Simulation summary

| formula | space group | case | method | cell magnetic moment M_tot (16 atoms, 0% shear strain) [μB] | cell magnetic moment M_tot (16 atoms, 1.4% shear strain) [μB] | cell magnetic moment M_tot (16 atoms, 3.5% shear strain) [μB] | cell magnetic moment M_tot (16 atoms, 7% shear strain) [μB] | cell magnetic moment M_tot (16 atoms, 10.5% shear strain) [μB] | cell magnetic moment M_tot (16 atoms, 14% shear strain) [μB] |
|---|---|---|---|---|---|---|---|---|---|
| GaAs | F-43m | ordered alloy with Mn on 1 of 8 Ga sites, neutral Ga7MnAs8 cell of symmetry F-43m, in shear on (111) along [11-2], other stresses relaxed | DFT-r2SCAN | 4 | 4 | 4 | 4 | 4.01 | 4.01 |